Calculations on an Al atom (bonded to 2 C and Cl) of intact adsorbed AlMe2Cl on bare (111)-oriented aluminum surface (surface coverage 0.91 nm⁻²) with r2SCAN ΔSCF on r2SCAN+rVV10 geometries (remark: its lab check passed, but had no case like this) yield a core-level Al 2p3/2 binding energy (from the Fermi level, calibrated to one measured line) of 72.94 eV, a core-level Al 2p3/2 binding-energy shift (relative to the substrate's own line) of 0.29 eV, an initial-state part of the Al 2p3/2 shift (relative to the substrate's own line) of -0.48 eV and a final-state (screening) part of the Al 2p3/2 shift (relative to the substrate's own line) of 0.77 eV.
Calculations on Ru replacing Al at the coincidence heterointerface of RuAl(110) and the N-terminated (111) face of TiN (Al-site antisite 0.7 Å from the interface, one per 1.64 nm², 13:21 cell match, 11.3° rotation, TiN strain 1.7% and -1.2%) with r²SCAN (remark: not checked against measurements; an idealized interface, with no sites tried inside the TiN) yield a segregation energy from a substitutional site in bulk RuAl (negative if bound) of 0.30 eV.
With r2SCAN+rVV10, we obtain for free-standing InSe monolayer with P at the In site (remark: such values missed their lab check) a transition level above valence band (0/-1) of 2.23 eV, a transition level below conduction band (0/-1) of -0.16 eV, a transition level relative to the vacuum level (0/-1) of -4.04 eV, a transition level above valence band (-1/-2) of 2.44 eV, a transition level below conduction band (-1/-2) of -0.37 eV and a transition level relative to the vacuum level (-1/-2) of -3.83 eV.
Calculations on oxygen vacancy near the a-SiO2/a-InGaZnO4 interface (within a-InGaZnO4, 4.3 Å beyond interface 2, first shell of 4 Zn) with HSE06 (remark: one site in one model; this method missed its lab check) yield an isotropic Zn-67 hyperfine coupling of the atom with the most spin (charge state +1) of 242.5 MHz.